Calculated properties

With HSE06 on r2SCAN geometries, we obtain for a Zn atom (neighbours O at 1.90, 1.97 and 1.99 Å; nearest metal Zn at 2.90 Å; 1.99 Å from the defect) with the most spin in its sphere at an O vacancy (charge +1; the missing O was bonded to 4 Zn; nearest metals Zn at 2.0 Å, Zn at 2.0 Å, Zn at 2.1 Å, Zn at 2.2 Å and Zn at 2.8 Å) in amorphous gallium-zinc oxide (1:5 Ga:Zn) (remark: a learned potential made the glass; it may ionize in a larger cell; this form is never the stable one in HSE06) a N_s↑ − N_s↓ in the atom's PAW sphere of 0.034 electrons, a p-projected spin density integrated over the atomic PAW sphere of 0.027 electrons and a d spin density integrated over the atom's PAW sphere of 0.006 electrons.
With LAK on r2SCAN geometries, we obtain for an O atom (neighbours Zn at 1.90 Å (which has 4 O), In at 2.05 Å (4 O), In at 2.10 Å (5 O); 2.63 Å from the defect) at interstitial H (charge 0; as H on metal; nearest metals In at 1.8 Å, Ga at 3.0 Å, Ga at 3.6 Å, Zn at 3.6 Å and Zn at 4.3 Å) in low-density amorphous InGaZnO4 (4.75 g/cm³) (remark: a learned potential made the glass; the structure isn't a minimum in HSE06; this form is never the stable one in HSE06) a N_s↑ − N_s↓ in the atom's PAW sphere of 0.004 electrons and a p-projected spin density integrated over the atomic PAW sphere of 0.155 electrons.
With LAK on r2SCAN geometries, we obtain for an In atom (neighbours O at 2.06, 2.07, 2.11, 2.15 and 2.23 Å; nearest metal Ga at 3.08 Å; 3.52 Å from the defect) at an O vacancy (charge +1; the missing O was bonded to 4 Ga; nearest metals Ga at 1.9 Å, Ga at 2.2 Å, Ga at 2.3 Å, Ga at 2.4 Å and Ga at 3.5 Å) in amorphous indium-gallium oxide (1:5 In:Ga) (remark: a learned potential made the glass; it may ionize in a larger cell; this form is never the stable one in HSE06) a N_s↑ − N_s↓ in the atom's PAW sphere of 0.003 electrons, a p-projected spin density integrated over the atomic PAW sphere of 0.000 electrons and a d spin density integrated over the atom's PAW sphere of 0.000 electrons.
Calculations on an H atom (neighbours Ga at 1.73 Å (which has 3 O), Zn at 1.73 Å (4 O); nearest O at 2.61 and 2.62 Å) at an O vacancy holding one H (charge 0; as H on metal; the missing O was bonded to 2 Ga and 1 Zn; nearest metals Ga at 1.8 Å, Zn at 2.0 Å, Ga at 2.4 Å, Zn at 2.5 Å and Zn at 3.1 Å) in amorphous oxide with a metal composition of In:Ga:Zn = 1:3:6 with HSE06 on r2SCAN geometries (remark: a learned potential made the glass; it may ionize in a larger cell; this form is never the stable one in HSE06) yield a N_s↑ − N_s↓ in the atom's PAW sphere of 0.040 electrons.
With r2SCAN, we obtain for an O atom (neighbours In at 2.09 Å (which has 5 O), In at 2.16 Å (4 O), In at 2.19 Å (5 O), In at 2.24 Å (6 O); 3.03 Å from the defect) at an O vacancy (charge +1; the missing O was bonded to 1 In and 2 Zn; nearest metals Zn at 1.8 Å, In at 2.1 Å, Zn at 2.5 Å, In at 3.5 Å and In at 3.5 Å) in amorphous indium-zinc oxide (2:1 In:Zn) (remark: a learned potential made the glass; this form is never the stable one in HSE06) a N_s↑ − N_s↓ in the atom's PAW sphere of 0.005 electrons and a p-projected spin density integrated over the atomic PAW sphere of 0.085 electrons.
With HSE06 on r2SCAN geometries, we obtain for an O atom (neighbours Ga at 1.83 Å (which has 4 O), Zn at 1.88 Å (3 O), Zn at 2.02 Å (4 O); 2.81 Å from the defect) at an O vacancy (charge +1; the missing O was bonded to 2 Ga and 1 Zn; nearest metals Zn at 1.5 Å, Ga at 1.8 Å, Ga at 3.0 Å, Ga at 3.1 Å and Ga at 3.3 Å) in amorphous Ga-Zn oxide (Ga:Zn = 1:1) (remark: a learned potential made the glass; this form is never the stable one in HSE06) a N_s↑ − N_s↓ in the atom's PAW sphere of 0.011 electrons and a p-projected spin density integrated over the atomic PAW sphere of 0.090 electrons.
Calculations on an O atom (neighbours Zn at 1.89 Å (which has 4 O), Zn at 1.90 Å (4 O), In at 2.04 Å (4 O); 3.15 Å from the defect) at an O vacancy (charge +1; the missing O was bonded to 1 In and 3 Zn; nearest metals In at 1.8 Å, Zn at 1.9 Å, Zn at 2.2 Å, Zn at 2.6 Å and Zn at 3.3 Å) in amorphous In-Zn oxide (In:Zn = 1:1) with r2SCAN (remark: a learned potential made the glass; it may ionize in a larger cell; this form is never the stable one in HSE06) yield a N_s↑ − N_s↓ in the atom's PAW sphere of 0.003 electrons and a p-projected spin density integrated over the atomic PAW sphere of 0.046 electrons.
With HSE06 on r2SCAN geometries, we obtain for an O atom (neighbours Ga at 1.90 Å (which has 4 O), Ga at 1.93 Å (3 O), Zn at 2.12 Å (5 O), In at 2.48 Å (6 O); 2.84 Å from the defect) at an O vacancy (charge +1; the missing O was bonded to 1 In and 2 Ga; nearest metals Ga at 1.7 Å, In at 2.1 Å, Ga at 2.6 Å, Ga at 2.6 Å and Ga at 3.4 Å) in amorphous oxide with a metal composition of In:Ga:Zn = 2:3:1 (remark: a learned potential made the glass; this form is never the stable one in HSE06) a N_s↑ − N_s↓ in the atom's PAW sphere of 0.009 electrons and a p-projected spin density integrated over the atomic PAW sphere of 0.070 electrons.
With r2SCAN, we obtain for an In atom (neighbours O at 2.06, 2.07, 2.08 and 2.09 Å; H at 1.96 Å; nearest metal Zn at 2.85 Å; 1.96 Å from the defect) at interstitial H (charge 0; as H on metal; nearest metals Zn at 1.7 Å, In at 2.0 Å, Zn at 2.3 Å, In at 2.8 Å and In at 2.9 Å) in amorphous indium-zinc oxide (1:2 In:Zn) (remark: a learned potential made the glass; the structure isn't a minimum in HSE06; this form is never the stable one in HSE06) a N_s↑ − N_s↓ in the atom's PAW sphere of -0.007 electrons, a p-projected spin density integrated over the atomic PAW sphere of 0.002 electrons and a d spin density integrated over the atom's PAW sphere of 0.020 electrons.
With LAK on r2SCAN geometries, we obtain for a Ga atom (neighbours O at 1.86, 1.87, 1.88 and 1.90 Å; nearest metal Ga at 2.90 Å; 2.06 Å from the defect) at an O vacancy (charge +1; the missing O was bonded to 3 Ga; nearest metals Ga at 1.9 Å, Ga at 2.1 Å, Ga at 2.2 Å, Zn at 2.9 Å and Ga at 3.0 Å) in amorphous gallium-zinc oxide (5:1 Ga:Zn) (remark: a learned potential made the glass; it may ionize in a larger cell; this form is never the stable one in HSE06) a N_s↑ − N_s↓ in the atom's PAW sphere of 0.010 electrons, a p-projected spin density integrated over the atomic PAW sphere of 0.007 electrons and a d spin density integrated over the atom's PAW sphere of 0.005 electrons.
Calculations on an O atom (neighbours Ga at 1.87 Å (which has 4 O), Ga at 1.92 Å (4 O), In at 2.32 Å (6 O); 1.72 Å from the defect) at an O vacancy (charge +1; the missing O was bonded to 3 Ga; nearest metals Ga at 1.8 Å, Ga at 2.0 Å, Ga at 2.5 Å, In at 3.4 Å and Ga at 3.9 Å) in amorphous In-Ga oxide (In:Ga = 1:1) with LAK on r2SCAN geometries (remark: a learned potential made the glass; it may ionize in a larger cell; this form is never the stable one in HSE06) yield a N_s↑ − N_s↓ in the atom's PAW sphere of 0.011 electrons and a p-projected spin density integrated over the atomic PAW sphere of 0.050 electrons.
With HSE06 on r2SCAN geometries, we obtain for an H atom (nearest O at 0.990 and 2.41 Å; its O has Ga at 1.96 Å (which has 5 O), In at 2.18 Å (6 O), Zn at 2.29 Å (5 O)) at an O vacancy holding two H (charge +1; as one H on metal and a hydroxyl; the missing O was bonded to 2 Ga and 2 Zn; nearest metals Zn at 1.7 Å, Ga at 1.9 Å, Ga at 2.3 Å, Zn at 2.5 Å and Ga at 3.4 Å) in amorphous oxide with a metal composition of In:Ga:Zn = 1:3:2 (remark: a learned potential made the glass; it may ionize in a larger cell; this form is never the stable one in HSE06) a N_s↑ − N_s↓ in the atom's PAW sphere of -0.004 electrons.
With r2SCAN, we obtain for an In atom (neighbours O at 2.08, 2.08, 2.14, 2.23 and 2.24 Å; nearest metal Ga at 2.93 Å; 4.87 Å from the defect) at an O vacancy (charge +1; the missing O was bonded to 4 In; nearest metals In at 2.1 Å, In at 2.2 Å, In at 2.3 Å, In at 2.7 Å and Ga at 3.6 Å) in amorphous indium-gallium oxide (2:1 In:Ga) (remark: a learned potential made the glass; this form is never the stable one in HSE06) a N_s↑ − N_s↓ in the atom's PAW sphere of 0.003 electrons, a p-projected spin density integrated over the atomic PAW sphere of 0.002 electrons and a d spin density integrated over the atom's PAW sphere of 0.000 electrons.
Calculations on a Ga atom (neighbours O at 1.83, 1.85 and 1.93 Å; nearest metal Ga at 3.07 Å; 1.91 Å from the defect) with the most spin in its sphere at an O vacancy (charge +1; the missing O was bonded to 3 Ga; nearest metals Ga at 1.9 Å, Ga at 2.3 Å, Ga at 2.5 Å, Ga at 2.7 Å and Ga at 2.9 Å) in amorphous Ga2O3 with HSE06 on r2SCAN geometries (remark: a learned potential made the glass; the structure isn't a minimum in HSE06; this form is never the stable one in HSE06) yield a N_s↑ − N_s↓ in the atom's PAW sphere of 0.149 electrons, a p-projected spin density integrated over the atomic PAW sphere of 0.110 electrons and a d spin density integrated over the atom's PAW sphere of 0.006 electrons.
With HSE06 on r2SCAN geometries, we obtain for a Ga atom (neighbours O at 1.83, 1.85 and 1.88 Å; nearest metal Ga at 2.97 Å; 1.94 Å from the defect) with the most spin in its sphere at an O vacancy (charge +1; the missing O was bonded to 1 Ga and 2 Zn; nearest metals Ga at 1.9 Å, Zn at 2.1 Å, Zn at 2.5 Å, Zn at 3.2 Å and Ga at 3.3 Å) in amorphous In-Ga-Zn oxide (In:Ga:Zn = 1:1:2) (remark: a learned potential made the glass; this form is never the stable one in HSE06) a N_s↑ − N_s↓ in the atom's PAW sphere of 0.101 electrons, a p-projected spin density integrated over the atomic PAW sphere of 0.109 electrons and a d spin density integrated over the atom's PAW sphere of 0.007 electrons.
Calculations on an H atom (neighbours Ga at 1.63 Å (which has 4 O), Zn at 1.66 Å (3 O); nearest O at 2.55 and 2.62 Å) at an O vacancy holding one H (charge 0; as H on metal; the missing O was bonded to 2 Ga and 1 Zn; nearest metals Zn at 1.8 Å, Ga at 1.8 Å, Ga at 2.4 Å, Ga at 3.0 Å and Ga at 3.3 Å) in amorphous gallium-zinc oxide (2:1 Ga:Zn) with LAK on r2SCAN geometries (remark: a learned potential made the glass; this form is never the stable one in HSE06) yield a N_s↑ − N_s↓ in the atom's PAW sphere of 0.001 electrons.
Calculations on an O atom (neighbours Ga at 1.83 Å (which has 3 O), Ga at 1.88 Å (4 O), Zn at 2.09 Å (4 O); 2.86 Å from the defect) at an O vacancy (charge +1; the missing O was bonded to 1 Ga and 2 Zn; nearest metals Ga at 1.7 Å, Zn at 1.9 Å, Zn at 2.8 Å, Ga at 3.3 Å and Zn at 3.4 Å) in amorphous oxide with a metal composition of In:Ga:Zn = 1:1:4 with HSE06 on r2SCAN geometries (remark: a learned potential made the glass; this form is never the stable one in HSE06) yield a N_s↑ − N_s↓ in the atom's PAW sphere of 0.005 electrons and a p-projected spin density integrated over the atomic PAW sphere of 0.084 electrons.